First-principles data

the aqueous cleavage of the Si-O bond of Si(CH2NH2)(OH)2-OSiH3 (a cluster model of a low-k film or a silane's monolayer) by acid hydrolysis with H3O⁺, 3 further explicit waters, etchant at 1 mol/L, associative path by ωB97M-V/SMD//B3LYP-D4 (remark: this method missed its lab check) → log10 of the second-order Eyring rate constant per bond in L mol⁻¹ s⁻¹ (25 °C, dilute limit) 7.9